Relaxed structures from a DFT study of Mg at the (21-31) twin boundary in hcp Ru

They can include metastable forms and reference structures, such as a clean host or a free molecule. Learned potentials proposed many of the starting structures, and made any amorphous part.

A slab (MgRu167, net moment 0.5 μB), relaxed in r2SCAN with the first 24 atoms held:
168
Lattice="8.6692 6.1701 0 -6.474 6.1701 0 0 0 36.56" pbc="T T F"
Ru -3.426 5.297 16.71
Ru 1.621 5.297 16.71
Ru 6.669 5.297 16.71
Ru -2.357 2.965 16.772
Ru 2.691 2.965 16.772
Ru 1.265 9.135 16.772
Ru 0.242 3.263 17.549
Ru -1.184 9.433 17.549
Ru 3.864 9.433 17.549
Ru -5.107 6.9 17.895
Ru -0.059 6.9 17.895
Ru 4.989 6.9 17.895
Ru -2.416 6.271 18.692
Ru 2.632 6.271 18.692
Ru 7.679 6.271 18.692
Ru -1.924 2.556 19.03
Ru 3.123 2.556 19.03
Ru 1.697 8.726 19.03
Ru -0.541 4.71 19.712
Ru 4.506 4.71 19.712
Ru 3.08 10.88 19.712
Ru 0.541 2.297 19.809
Ru -0.885 8.467 19.809
Ru 4.162 8.467 19.809
Ru -5.608 5.984 6.496
Ru -0.558 5.985 6.495
Ru 4.486 5.988 6.495
Ru 0.581 3.578 6.623
Ru -0.849 9.741 6.618
Ru 4.189 9.738 6.617
Ru -1.927 3.941 7.257
Ru 3.121 3.945 7.255
Ru 1.693 10.115 7.256
Ru -0.892 1.53 7.419
Ru -2.325 7.699 7.423
Ru 2.72 7.699 7.425
Ru 1.644 1.749 8.111
Ru 0.217 7.921 8.115
Ru 5.267 7.924 8.111
Ru -3.783 5.563 8.197
Ru 1.264 5.565 8.199
Ru 6.31 5.567 8.197
Ru -1.263 5.819 8.943
Ru 3.785 5.819 8.944
Ru 2.359 11.99 8.944
Ru -0.165 3.41 9.082
Ru -1.592 9.583 9.082
Ru 3.455 9.583 9.081
Ru -2.702 3.725 9.814
Ru 2.346 3.725 9.815
Ru 0.919 9.895 9.814
Ru -3.04 7.486 9.977
Ru 2.008 7.487 9.979
Ru 7.056 7.487 9.978
Ru 0.909 1.616 10.703
Ru -0.518 7.786 10.702
Ru 4.531 7.787 10.702
Ru -4.492 5.385 10.829
Ru 0.557 5.385 10.828
Ru 5.604 5.386 10.828
Ru -1.967 5.671 11.559
Ru 3.081 5.671 11.559
Ru 1.655 11.841 11.559
Ru -0.89 3.261 11.706
Ru 4.158 3.26 11.706
Ru 2.732 9.431 11.706
Ru -3.419 3.568 12.402
Ru 1.629 3.568 12.402
Ru 0.202 9.739 12.402
Ru -3.765 7.316 12.572
Ru 1.282 7.316 12.572
Ru 6.33 7.316 12.571
Ru 0.184 1.429 13.315
Ru -1.242 7.599 13.315
Ru 3.805 7.599 13.315
Ru -5.232 5.205 13.444
Ru -0.184 5.205 13.444
Ru 4.863 5.205 13.444
Ru -2.7 5.504 14.168
Ru 2.348 5.504 14.168
Ru 7.395 5.505 14.167
Ru -1.617 3.084 14.281
Ru 3.431 3.084 14.281
Ru 2.005 9.254 14.281
Ru 0.881 3.382 14.972
Ru -0.545 9.553 14.972
Ru 4.503 9.553 14.972
Ru -4.456 7.173 15.223
Ru 0.592 7.173 15.223
Ru 5.639 7.173 15.223
Ru -0.496 1.285 15.957
Ru -0.884 5.069 16.048
Ru 4.163 5.07 16.049
Ru -1.922 7.455 15.956
Ru 3.125 7.455 15.956
Ru 2.737 11.24 16.049
Ru -3.023 4.407 20.519
Ru 2.024 4.406 20.522
Ru 0.597 10.576 20.518
Ru -4.125 6.787 20.628
Ru 0.923 6.786 20.632
Ru 5.971 6.786 20.627
Ru -0.169 0.356 21.377
Ru -1.594 6.525 21.379
Ru 3.453 6.525 21.377
Ru 3.794 2.748 21.593
Ru -1.252 2.75 21.595
Ru 2.368 8.918 21.593
Ru 1.265 2.455 22.279
Ru -0.159 8.625 22.278
Ru 4.887 8.623 22.276
Ru -4.869 4.86 22.372
Ru 0.179 4.86 22.375
Ru 5.226 4.863 22.368
Ru -2.345 4.567 23.113
Ru 2.7 4.567 23.113
Ru 1.276 10.737 23.108
Ru -3.411 6.969 23.258
Ru 1.637 6.968 23.259
Ru 6.685 6.969 23.261
Ru 0.54 0.504 23.979
Ru -0.884 6.671 23.983
Ru 4.158 6.674 23.98
Ru 3.084 9.097 24.148
Ru -0.54 2.928 24.15
Ru -1.963 9.094 24.152
Ru 1.989 2.624 24.861
Ru 0.567 8.791 24.859
Ru 5.61 8.795 24.863
Ru -4.139 5.029 24.99
Ru 0.919 5.033 25.023
Ru 5.958 5.031 24.99
Ru -1.617 4.744 25.732
Ru 3.438 4.74 25.737
Ru 2.011 10.909 25.73
Ru -2.685 7.148 25.858
Ru 2.372 7.139 25.879
Ru 7.412 7.143 25.861
Ru -5.203 6.847 26.579
Ru 4.896 6.844 26.572
Ru -0.169 6.852 26.587
Ru 0.175 3.089 26.748
Ru -1.248 9.249 26.743
Ru 3.793 9.244 26.752
Ru -2.339 2.777 27.48
Ru 2.707 2.782 27.467
Ru 1.275 8.954 27.482
Ru -3.429 5.172 27.615
Ru 1.612 5.18 27.609
Ru 6.668 5.191 27.604
Ru 4.163 4.903 28.346
Ru -0.889 4.917 28.362
Ru -1.966 7.272 28.431
Ru 3.104 7.288 28.437
Ru 2.709 11.099 28.351
Ru -0.508 1.13 28.454
Ru -4.481 7.032 29.14
Ru 0.511 7.107 29.134
Ru 5.601 7.055 29.129
Ru 0.931 3.228 29.299
Ru -0.491 9.507 29.315
Ru 4.571 9.473 29.303
Ru 3.474 2.896 29.915
Ru 2.017 9.108 29.928
Ru -1.617 2.916 29.956
Ru -2.716 5.347 30.063
Ru 7.367 5.361 30.068
Mg 2.339 5.453 30.374

A slab (MgRu167, net moment 2 μB), relaxed in r2SCAN with the first 24 atoms held:
168
Lattice="8.6692 6.1701 0 -6.474 6.1701 0 0 0 36.56" pbc="T T F"
Ru -3.426 5.297 16.71
Ru 1.621 5.297 16.71
Ru 6.669 5.297 16.71
Ru -2.357 2.965 16.772
Ru 2.691 2.965 16.772
Ru 1.265 9.135 16.772
Ru 0.242 3.263 17.549
Ru -1.184 9.433 17.549
Ru 3.864 9.433 17.549
Ru -5.107 6.9 17.895
Ru -0.059 6.9 17.895
Ru 4.989 6.9 17.895
Ru -2.416 6.271 18.692
Ru 2.632 6.271 18.692
Ru 7.679 6.271 18.692
Ru -1.924 2.556 19.03
Ru 3.123 2.556 19.03
Ru 1.697 8.726 19.03
Ru -0.541 4.71 19.712
Ru 4.506 4.71 19.712
Ru 3.08 10.88 19.712
Ru 0.541 2.297 19.809
Ru -0.885 8.467 19.809
Ru 4.162 8.467 19.809
Ru -5.606 5.985 6.495
Ru -0.562 5.988 6.494
Ru 4.487 5.984 6.496
Ru 0.577 3.571 6.618
Ru -0.858 9.738 6.617
Ru 4.202 9.749 6.623
Ru -1.927 3.945 7.255
Ru 3.119 3.945 7.256
Ru 1.695 10.111 7.257
Ru -0.899 1.529 7.423
Ru -2.327 7.699 7.425
Ru 2.729 7.7 7.419
Ru 1.643 1.751 8.115
Ru 0.219 7.924 8.111
Ru 5.266 7.919 8.11
Ru -3.784 5.565 8.199
Ru 1.262 5.567 8.197
Ru 6.313 5.563 8.197
Ru -1.263 5.819 8.944
Ru 3.785 5.82 8.944
Ru 2.359 11.989 8.943
Ru -0.166 3.413 9.082
Ru -1.593 9.583 9.081
Ru 3.456 9.58 9.082
Ru -2.701 3.725 9.815
Ru 2.345 3.725 9.814
Ru 0.92 9.895 9.814
Ru -3.04 7.487 9.979
Ru 2.008 7.487 9.978
Ru 7.055 7.486 9.977
Ru 0.909 1.616 10.702
Ru -0.517 7.787 10.702
Ru 4.531 7.786 10.703
Ru -4.491 5.386 10.828
Ru 0.556 5.386 10.828
Ru 5.604 5.385 10.829
Ru -1.967 5.671 11.559
Ru 3.081 5.671 11.559
Ru 1.654 11.841 11.559
Ru -0.889 3.26 11.706
Ru 4.158 3.261 11.706
Ru 2.732 9.431 11.706
Ru -3.419 3.568 12.402
Ru 1.629 3.569 12.402
Ru 0.202 9.738 12.402
Ru -3.765 7.316 12.572
Ru 1.283 7.316 12.571
Ru 6.33 7.316 12.572
Ru 0.184 1.429 13.315
Ru -1.243 7.599 13.315
Ru 3.806 7.599 13.315
Ru -5.232 5.205 13.444
Ru -0.185 5.205 13.444
Ru 4.863 5.206 13.444
Ru -2.7 5.505 14.168
Ru 2.347 5.504 14.168
Ru 7.395 5.504 14.168
Ru -1.617 3.085 14.281
Ru 3.431 3.084 14.281
Ru 2.004 9.254 14.281
Ru 0.881 3.383 14.972
Ru -0.545 9.553 14.972
Ru 4.503 9.552 14.972
Ru -4.456 7.173 15.223
Ru 0.592 7.173 15.223
Ru 5.639 7.173 15.223
Ru -0.496 1.285 15.956
Ru -0.885 5.069 16.049
Ru 4.163 5.07 16.049
Ru -1.923 7.455 15.956
Ru 3.125 7.455 15.956
Ru 2.737 11.239 16.049
Ru -3.025 4.407 20.517
Ru 2.024 4.406 20.519
Ru 0.597 10.577 20.518
Ru -4.125 6.786 20.63
Ru 0.922 6.785 20.626
Ru 5.97 6.785 20.627
Ru -0.168 0.356 21.38
Ru -1.596 6.525 21.376
Ru 3.452 6.525 21.379
Ru -1.253 2.748 21.594
Ru 3.794 2.747 21.595
Ru 2.369 8.919 21.593
Ru 1.266 2.453 22.281
Ru -0.16 8.624 22.276
Ru 4.888 8.622 22.279
Ru -4.869 4.861 22.368
Ru 0.178 4.86 22.368
Ru 5.226 4.861 22.37
Ru -2.346 4.565 23.11
Ru 2.701 4.565 23.11
Ru 1.276 10.737 23.11
Ru -3.412 6.972 23.264
Ru 1.635 6.968 23.261
Ru 6.683 6.967 23.26
Ru 0.537 0.503 23.979
Ru -0.89 6.671 23.983
Ru 4.161 6.676 23.981
Ru -0.534 2.924 24.156
Ru -1.961 9.092 24.15
Ru 3.083 9.095 24.151
Ru 1.995 2.621 24.887
Ru 0.563 8.796 24.861
Ru 5.608 8.791 24.861
Ru -4.136 5.031 24.991
Ru 0.91 5.029 24.988
Ru 5.956 5.03 24.991
Ru -1.613 4.745 25.731
Ru 3.44 4.736 25.728
Ru 2.007 10.911 25.724
Ru -2.682 7.147 25.873
Ru 2.358 7.145 25.863
Ru 7.41 7.145 25.858
Ru -5.211 6.842 26.585
Ru -0.161 6.85 26.567
Ru 4.887 6.832 26.596
Ru 0.168 3.081 26.745
Ru 3.803 9.251 26.742
Ru -1.257 9.261 26.755
Ru -2.337 2.771 27.479
Ru 2.708 2.786 27.468
Ru 1.306 8.943 27.463
Ru -3.435 5.177 27.606
Ru 1.622 5.186 27.583
Ru 6.662 5.179 27.618
Ru 4.127 4.907 28.347
Ru -0.54 1.116 28.442
Ru -0.898 4.923 28.355
Ru 3.11 7.272 28.449
Ru 2.725 11.106 28.352
Ru -1.916 7.298 28.465
Ru -4.524 7.038 29.13
Ru 0.563 7.058 29.137
Ru 5.61 7.056 29.152
Ru 0.968 3.37 29.328
Ru -0.4 9.454 29.259
Ru 4.575 9.48 29.305
Ru -1.597 2.932 29.943
Ru 2.076 9.1 29.941
Ru -2.733 5.354 30.049
Ru 2.198 5.305 30.054
Ru 7.381 5.346 30.066
Mg 3.547 2.845 30.314
